r2SCAN+rVV10 run on YAgSnTe3 (P2_1/m) finished: VB1–VB2 splitting = 0.08 eV
r2SCAN run on FeSn (C2/m) finished: electron occupation of the 3d subshell per iron atom = 6.8, centre of gravity of the occupied Fe 3d states with respect to the Fermi energy = -2.82 eV, electron occupation of the 5s subshell per tin atom = 1.5, centre of gravity of the occupied Sn 5s states with respect to the Fermi energy = -7.97 eV, electron occupation of the 5p subshell per tin atom = 2.9, centre of gravity of the occupied Sn 5p states with respect to the Fermi energy = -3.75 eV
r2SCAN+rVV10 run on RbReH2Cl8 (P-1) finished: hole mass mh along the layers = 5.1 m_e, mdh* = 4.4 m_e, effective density of states in the valence band at room temperature = 2.3e+20 cm^-3, VB1–VB2 splitting in the spin channel of the VBM = 0.02 eV, energy offset to the valence-band maximum of the other spin channel = 1.03 eV
r2SCAN run on Y4Pt3 (R-3) finished: Bader partial charge averaged over Y sites = 1.67 e, Bader partial charge averaged over Pt sites = -2.23 e
r2SCAN run on Ag2Au6Sn (C2/m) finished: N_4d(EF) of Ag in states/(eV·Ag atom) = 0.052, N_5d(EF) of Au in states/(eV·Au atom) = 0.082, N_5s(EF) of Sn in states/(eV·Sn atom) = 0.11, N_5p(EF) of Sn in states/(eV·Sn atom) = 0.47
r2SCAN run on LuRh3B2 (P6/mmm) finished: Bader partial charge averaged over Lu sites = 1.72 e, Bader partial charge averaged over Rh sites = -0.52 e, Bader partial charge averaged over B sites = -0.08 e
r2SCAN run on Ba3Y2MoO9 (C2/c) finished: shortest Mo–O bond length = 1.93 angstrom, shortest Y–O bond length = 2.15 angstrom, shortest Ba–O bond length = 2.70 angstrom
r2SCAN shifted to the HSE06 gap run on CdReO4F (C2/m) finished: direct optical absorption onset E_onset at 1 μm⁻¹ = 5.43 eV, computed onset–gap separation (E_onset − E_gap) = 0.11 eV, direct optical absorption onset E_onset at 10 μm⁻¹ = 5.58 eV, α at 589 nm (direct transitions only) = 0.00 per μm, ideal solar conversion efficiency of a 0.5 micron thick PV cell without phonon-assisted absorption = 0.0 %
r2SCAN run on Hf4C2BiS (P-6m2) finished: mean Bader atomic volume of hafnium = 13.1 Å3, mean Bader atomic volume of carbon = 14.6 Å3, mean Bader atomic volume of bismuth = 29.2 Å3, mean Bader atomic volume of sulfur = 20.9 Å3
r2SCAN+rVV10 run on Ba2FeAs2 (Ibam) finished: shear modulus = 21.0 GPa, Young's modulus = 54.1 GPa, Poisson's ratio = 0.29, density = 5.38 g/cm^3, K = 42.9 GPa, universal elastic anisotropy index = 0.51
r2SCAN run on La3Mg2Rh3 (P6_3/mcm) finished: local magnetic moment on La = 0.04 μB
r2SCAN run on ScMg2Rh (P4mm) finished: electron occupation of the 3d subshell per scandium atom = 1.9, centre of gravity of the occupied Sc 3d states with respect to the Fermi energy = -1.97 eV, electron occupation of the 4d subshell per rhodium atom = 8.6, centre of gravity of the occupied Rh 4d states with respect to the Fermi energy = -2.65 eV
r2SCAN+rVV10 run on K2Pd3PtSe6 (R-3m) finished: electron occupation of the 4p subshell per selenium atom = 4.5, barycentre of the filled part of the Se 4p band referenced to the valence band edge Ev = -2.62 eV
r2SCAN shifted to the HSE06 gap run on LiBaScF6 (P-31c) finished: direct optical absorption onset E_onset at 1 μm⁻¹ = 9.46 eV, computed onset–gap separation (E_onset − E_gap) = 0.02 eV, direct optical absorption onset E_onset at 10 μm⁻¹ = 9.58 eV, α at 589 nm (direct transitions only) = 0.00 per μm, ideal solar conversion efficiency of a 0.5 micron thick PV cell without phonon-assisted absorption = 0.0 %
r2SCAN run on NbNiPd (Cmcm) finished: mean atomic volume = 14.2 Å³ per atom
r2SCAN+rVV10 run on Rb3Sb2Br9 (P2_1/c) finished: effective mass of electrons = 0.85 m_e
r2SCAN run on GdNiBi (F-43m) finished: effective mass of electrons = 0.63 m_e
r2SCAN run on La3Mg3PdPt2 (P-62m) finished: heat of formation = -0.86 eV atom⁻¹
r2SCAN+rVV10 run on Y4InTe3 (Cmmm) finished: N_4d(EF) of Y in states/(eV·Y atom) = 0.59, N_5s(EF) of In in states/(eV·In atom) = 0.003, N_5p(EF) of In in states/(eV·In atom) = 0.39, N_5s(EF) of Te in states/(eV·Te atom) = 0.004, N_5p(EF) of Te in states/(eV·Te atom) = 0.071
r2SCAN+rVV10 run on AuGe2Se2 (C2/m) finished: heat of formation = -0.13 eV atom⁻¹
r2SCAN run on Sc6Sn2CO (Fm-3m) finished: mean atomic volume = 17.9 Å³ per atom
r2SCAN+rVV10 run on Ba2ScPd3Sb4 (P-4m2) finished: density of states at the Fermi level with spin-orbit coupling = 0.34 per eV per atom
r2SCAN+rVV10 run on Nb2SiTe4 (P2/m) finished: centre of gravity of the occupied Te 5p states with respect to the Fermi energy = -3.16 eV
r2SCAN run on HgCrIO6 (P312) finished: hull distance = 46 meV atom⁻¹, atomisation energy per atom = 3.40 eV atom⁻¹, density = 6.99 g/cm^3, DFT+SOC formation energy = -0.914 eV atom⁻¹